First-principles data

a-HfO2 with a surface OH coverage of 6.7 per nm², reaction O-H* + Hf(NMe2)4 → O-Hf(NMe2)3* + HNMe2 (Hf(NMe2)4 = tetrakis(dimethylamido)hafnium) at a full inhibitor layer of (dimethylamino)dimethyl(3,3,3-trifluoropropyl)silane (bound by SiMe2(C2H4CF3)(NMe2) + H* → SiC5H10F3* + C2H7N; 1.7 per nm²), less one molecule per cell,, 1.19 nm² surface unit cell, gas-phase pressure of 10 Pa / transition-state theory on optB88-vdW//r2SCAN+rVV10 (remark: not checked against measurements; from a constrained structure, not a true saddle; one patch of a glass that a learned potential made; the true top may be higher; with estimated vibrations) / log10 of the rate constant of the reaction from the adsorbed state in s⁻¹ (250 °C): 9.4 / log10 of the reaction probability per collision (250 °C): -0.4